PF3* → PF2* + F* on the Ni/Si-terminated NiSi(010) surface (lattice parameters b < a < c); rev-vdW-DF2; P-F distance in the transition state (breaking bond) 1.92 Å; magnitude of the transition state's imaginary frequency (rigid slab) 168 cm-1; net Bader charge on the adsorbate in the transition state -0.42 e; zero-point correction to the forward barrier -0.04 eV